{"compound": "ThScAs2", "space_group": "No. 123", "method": "rev-vdW-DF2", "E_mix (ref. ThAs and ScAs, both Fm-3m) [meV per atom]": 100.4}